Simulation summary

Formula  Symmetry  measured  Method  Result
CsKFeCl4  P21  -  r²SCAN+U+rVV10 shifted to the HSE06 gap  refractive index at 589 nm for light polarized along b 1.68; refractive index at 589 nm at 34° to the c axis 1.68; refractive index at 589 nm for light polarized at 48° to a 1.70
CoF3  C2/c  CoF3 (R-3c): refractive index 1.703 (at 589 nm, in the basal plane)  r²SCAN+U shifted to the HSE06 gap  refractive index along the a axis at 589 nm 1.69; refractive index along c* at a wavelength of 589 nm 1.75; refractive index at 589 nm for light polarized along b 1.78
C11H12FIN4O3  P1  -  r²SCAN+rVV10 shifted to the HSE06 gap  refractive index at 589 nm for light polarized at 53° to a 1.59; principal refractive index at 589 nm (25° from b) 1.90; refractive index at 589 nm at 23° to the c axis 1.97
Rb2K2V2O7  C2/m  -  r²SCAN shifted to the HSE06 gap  refractive index at 589 nm at 37° to the c axis 1.72; refractive index at 589 nm for light polarized along b 1.82; refractive index at 589 nm for light polarized at 25° to a 1.83
Na2YCuF8  P-1  -  r²SCAN shifted to the HSE06 gap  principal refractive index at 589 nm (49° from b) 1.39; refractive index at 589 nm for light polarized at 40° to a 1.58; refractive index at 589 nm at 46° to the c axis 1.63
Bi2OSe2  Ibam  -  r²SCAN shifted to the HSE06 gap  refractive index along the a axis at 589 nm 4.07; refractive index at 589 nm for light polarized along b 5.34; RI at 589 nm (along c) 5.37
Sr4Nb2O9  C2/c  -  r²SCAN shifted to the HSE06 gap  refractive index at 589 nm for light polarized at 15° to a 2.05; refractive index at 589 nm for light polarized along b 2.06; refractive index at 589 nm at 35° to the c axis 2.06
gittinsite (CaZrSi2O7)  -  refractive index 1.736 (gittinsite, at 589 nm)  r²SCAN shifted to the HSE06 gap  refractive index at 589 nm at 4° to the c axis 1.73; refractive index at 589 nm for light polarized along b 1.77; refractive index at 589 nm nearly normal to the bc plane 1.77
C9H19O4PSi  P21  -  r²SCAN+rVV10 shifted to the HSE06 gap  refractive index at 589 nm nearly normal to the bc plane 1.57; refractive index at 589 nm for light polarized along b 1.57; refractive index at 589 nm at 3° to the c axis 1.70
Na7Al2Sb5  P21/m  -  r²SCAN+rVV10 shifted to the HSE06 gap  refractive index at 589 nm at 14° to the c axis 3.60; refractive index at 589 nm for light polarized at 14° to a 3.75; refractive index at 589 nm for light polarized along b 3.99
RbCoInF6  C2/c  -  r²SCAN+U shifted to the HSE06 gap  refractive index at 589 nm nearly normal to the bc plane 1.44; refractive index at 589 nm for light polarized along b 1.45; refractive index at 589 nm at 3° to the c axis 1.46
RbBiOsO6  P312  -  r²SCAN shifted to the HSE06 gap  RI at 589 nm (polarization ⊥ c) 0.44; RI at 589 nm (along c) 2.37
NaLiCdF4  Imma  -  r²SCAN shifted to the HSE06 gap  refractive index along the a axis at 589 nm 1.43; refractive index at 589 nm for light polarized along b 1.44; RI at 589 nm (along c) 1.44
Ga2Te2ICl  Cm  -  r²SCAN+rVV10 shifted to the HSE06 gap  refractive index at 589 nm at 20° to the c axis 2.47; refractive index at 589 nm for light polarized at 23° to a 2.57; refractive index at 589 nm for light polarized along b 2.78
Rb2HoYS4  P2/m  -  r²SCAN+rVV10 shifted to the HSE06 gap  refractive index along c* at a wavelength of 589 nm 2.17; refractive index at 589 nm for light polarized along b 2.27; refractive index along the a axis at 589 nm 2.27
Tl3Tb2DyTe6  C2/m  -  r²SCAN+rVV10 shifted to the HSE06 gap  refractive index at 589 nm for light polarized along b 3.50; refractive index along the a axis at 589 nm 3.50; refractive index along c* at a wavelength of 589 nm 3.57